Computed values

Compound & Symmetry & Case & Theory & Result \\
\hline
CaRhSi3 & I4mm & - & r2SCAN & modulus of rigidity (G) 40 GPa; E-modulus 107 GPa \\
Cu₂MgSiTe₄ & I4̄2m, no. 121 & - & r2SCAN+rVV10 & calculated density 5.23 g/cm3; energy relative to competing phases 25 meV atom⁻¹; E$_{coh}$ per atom 3.43 eV atom⁻¹ \\
Zr$_3$SiO$_8$ & No. 121 & Ar$_{\mathrm{i}}$ defect & r2SCAN & total magnetic moment of the cell with one extra Ar atom relative to the pristine cell 0.00 μB \\
LaZn3Ge & I4mm & - & r2SCAN & calculated VBM–CBM gap 0.00 eV \\
Bi$_2$Mg$_4$O$_9$ & No. 165 & - & r2SCAN & calculated density 6.38 g/cm3; energy relative to competing phases -5 meV atom⁻¹; E$_{coh}$ per atom 4.49 eV atom⁻¹ \\
Cr$_3$Rh$_5$ & No. 38 & - & r2SCAN & E$_f$ -0.15 eV atom⁻¹ \\
(10-10) Sc$_3$Ni$_2$ surface & No. 148 & spin-unpolarized & r2SCAN & vacuum work function 3.47 eV \\
In$_{15}$WSe$_{16}$S$_8$ & No. 8 & - & r2SCAN+rVV10 & maximum local moment m$_{max}$ 0.59 μB; magnetization 0.01 T \\